First-principles data

Zr5Ru6Ga (Immm) was studied in r2SCAN meta-GGA, where its interband ε2 (3 eV) equals 24 and its interband ε2 (5 eV) equals 16.
Within r2SCAN+rVV10 shifted to the HSE06 gap, rhombohedral HgRb2Cs2Sb2 (R-3m, #166) is found to have a refractive index at long wavelengths of 2.40, an electronic permittivity of 5.78, a refractive index at 589 nm of 3.27, a birefringence at long wavelengths of 0.708, a birefringence at 589 nm of 1.796 and an onset of direct absorption at 1 per μm of 1.94 eV.
rhombohedral Al3ZnMg2 (R-3m, #166) was studied in r2SCAN meta-GGA, where its resistivity times mean free path along worst axis equals 9.18 ×10⁻¹⁶ Ω m².
TiAs2 (Pnnm) was studied in r2SCAN meta-GGA, where its shear modulus equals 75.4 GPa, its Young's modulus equals 185 GPa, its Poisson ratio equals 0.23, its density equals 6.36 g/cm³, its hydrostatic bulk modulus equals 113 GPa and its universal anisotropy index equals 0.03.